Calculated properties

InGaS2 in No. 11, +0.8% biaxial strain in the (010) plane
functional: LDA
min. optical phonon freq. at Γ (imag. as negative): 35.07 cm⁻¹

In2Ga6Se7S in No. 156
functional: HSE06+D3(BJ)
min. optical phonon freq. at Γ (imag. as negative): 13.95 cm⁻¹

In2Al3P2Sb3 in R3m
functional: PBEsol
min. optical phonon freq. at Γ (imag. as negative): 28.83 cm⁻¹

MoPt2 in No. 71
functional: r²SCAN
min. optical phonon freq. at Γ (imag. as negative): 108.3 cm⁻¹

Mo3SnS7Te in No. 156, +1% uniaxial strain along [1-100]
functional: rVV10
min. optical phonon freq. at Γ (imag. as negative): 12.92 cm⁻¹

Sr4GeSe5 in I4, on the lattice of Ca4GeSe5
functional: r²SCAN
min. optical phonon freq. at Γ (imag. as negative): 66.10 cm⁻¹

HfRh in No. 63
functional: PET-OMat-S (machine-learned potential)
min. optical phonon freq. at Γ (imag. as negative): 50.96 cm⁻¹

LaIr2Zn2B in No. 123
functional: PBEsol
min. optical phonon freq. at Γ (imag. as negative): 36.27 cm⁻¹
phonon-limited basal-plane resistivity at 300 K: 26.63 μΩ-cm
c-axis resistivity due to electron-phonon scattering at 300 K: 20.85 μΩ-cm
EPC constant λ: 0.150
electronic mean free path ℓ at 300 K: 14.33 nm

LaIrZn in No. 187, +2.4% uniaxial strain along [1-100], other dimensions held
functional: PBEsol
min. optical phonon freq. at Γ (imag. as negative): 69.40 cm⁻¹

Pd3CuAg2O6 in No. 10, on the lattice of Pd3Ag2AuO6
functional: SevenNet-0 (machine-learned potential)
min. optical phonon freq. at Γ (imag. as negative): 60.08 cm⁻¹

CaLaGa4 in No. 44
functional: HISS
min. optical phonon freq. at Γ (imag. as negative): 60.86 cm⁻¹

SrMgPO4F in No. 15
functional: PBEsol
min. optical phonon freq. at Γ (imag. as negative): 46.27 cm⁻¹
⟨ε_∞⟩: 2.773
static refractive index n(0) averaged over directions: 1.665

Hg2Al in No. 65
functional: LDA
min. optical phonon freq. at Γ (imag. as negative): -57.50 cm⁻¹

cubic perovskite barium zirconium oxide, +1.5% shear strain between [110] and [001]
functional: SG4
min. optical phonon freq. at Γ (imag. as negative): 82.96 cm⁻¹
⟨ε_∞⟩: 4.939
static refractive index n(0) averaged over directions: 2.223
measured: unstrained BaZrO3 (Pm-3m): electronic permittivity = 4

eta-AuSn4 in No. 68, -3% uniaxial strain along [100]
functional: PBEsol
min. optical phonon freq. at Γ (imag. as negative): 34.30 cm⁻¹

MgCu4P2 in P42/mnm, -0.8% biaxial strain in the (001) plane
functional: PBEsol
min. optical phonon freq. at Γ (imag. as negative): 84.65 cm⁻¹

Pt2SSe in No. 115
functional: PBEsol
min. optical phonon freq. at Γ (imag. as negative): 97.65 cm⁻¹

1T-VTe2 in P-3m1, -3% biaxial strain in the (0001) plane
functional: HSE06+D3(BJ)
min. optical phonon freq. at Γ (imag. as negative): 100.5 cm⁻¹

purple plague (gold dialuminide), +2.4% biaxial strain in the (001) plane, other dimensions held
functional: r²SCAN
min. optical phonon freq. at Γ (imag. as negative): 205.8 cm⁻¹

SrCaZnTeO6 in No. 8
functional: HSE06
min. optical phonon freq. at Γ (imag. as negative): 33.05 cm⁻¹

Be2ZnSe3 in No. 9, +1.2% biaxial strain in the (001) plane
functional: r²SCAN
min. optical phonon freq. at Γ (imag. as negative): 78.25 cm⁻¹
⟨ε_∞⟩: 5.849
static refractive index n(0) averaged over directions: 2.418

ZrIrLiAl in No. 216
functional: HSE12s
min. optical phonon freq. at Γ (imag. as negative): 146.5 cm⁻¹

CaLaPdCu in No. 216
functional: MACE-MPA-0 (machine-learned potential)
min. optical phonon freq. at Γ (imag. as negative): 46.64 cm⁻¹

MgHgS2 in No. 160, at 2 GPa
functional: r²SCAN
min. optical phonon freq. at Γ (imag. as negative): 41.48 cm⁻¹
mean κ_lat (T = 300 K): 2.658 W m⁻¹ K⁻¹
in-plane (⊥ c) lattice thermal conductivity at 300 K: 3.501 W m⁻¹ K⁻¹
lattice thermal conductivity κ_L along c at 300 K: 0.970 W m⁻¹ K⁻¹
isotopically pure lattice thermal conductivity κ_pure at 300 K, averaged over x, y and z: 2.694 W m⁻¹ K⁻¹

SrZn5 in No. 191
functional: HSE06
min. optical phonon freq. at Γ (imag. as negative): 86.55 cm⁻¹

RbTlI2O6 in No. 6, on the lattice of KRbI2O6
functional: PBEsol
min. optical phonon freq. at Γ (imag. as negative): 24.89 cm⁻¹

MnFe2ZnN in P4/mmm, +2% biaxial strain in the (110) plane, other dimensions held
functional: PET-OMat-S (machine-learned potential)
min. optical phonon freq. at Γ (imag. as negative): 160.9 cm⁻¹

NbNi5 in P-62m
functional: PBEsol
min. optical phonon freq. at Γ (imag. as negative): 155.2 cm⁻¹

Hf2MoIn in No. 123, at 4 GPa
functional: r²SCAN
min. optical phonon freq. at Γ (imag. as negative): 96.15 cm⁻¹

Al2NP in No. 115
functional: LDA
min. optical phonon freq. at Γ (imag. as negative): 107.3 cm⁻¹

AlSiCN in No. 156, at 8 GPa
functional: r²SCAN
min. optical phonon freq. at Γ (imag. as negative): 258.1 cm⁻¹
mean κ_lat (T = 300 K): 377.7 W m⁻¹ K⁻¹
in-plane (⊥ c) lattice thermal conductivity at 300 K: 421.4 W m⁻¹ K⁻¹
lattice thermal conductivity κ_L along c at 300 K: 290.4 W m⁻¹ K⁻¹
isotopically pure lattice thermal conductivity κ_pure at 300 K, averaged over x, y and z: 392.0 W m⁻¹ K⁻¹

CdSn2As2 in R-3m, +3% shear strain between [11-20] and [1-100]
functional: LDA
min. optical phonon freq. at Γ (imag. as negative): 60.05 cm⁻¹